a single Ru adatom on two layers of pseudomorphic Rh on Ir(111) | RPBE (remark: not checked against measurements; functionals disagree on its spin; the added element's arrangement is assumed) | adatom migration barrier for hopping in the most favorable direction 0.263 eV